Compound & Case & Theory & Remark & Result \\
\hline
Ruddlesden-Popper phase Sr₄Ti₃O₁₀ with 2 Zr substituted for Ti in a cell of 2 formula units & lowest-energy config. found, stress = 0, SG P21/c & r²SCAN+rVV10 & not checked against measurements; the Ruddlesden-Popper cell can't hold tilts that may lower it & CN_eff(Ti) 5.9; largest deviation of Ti from its ideal lattice site 0.14 angstrom; average Zr bond length 2.068 angstrom; shortest Zr–X bond (X = any bonded atom) 2.050 angstrom; CN_eff(Zr) 6; largest deviation of Zr from its ideal lattice site 0.00 angstrom \\
8-formula-unit perovskite BaTiO₃ cell containing 2 N in place of O and 1 vacant O site & most favorable arrangement found, P1 symmetry, no external stress & r²SCAN+rVV10 & not checked against measurements & CN_eff(Ti) 4.9; largest deviation of Ti from its ideal lattice site 0.25 angstrom; largest deviation of O from its ideal lattice site 0.22 angstrom; largest deviation of N from its ideal lattice site 0.10 angstrom \\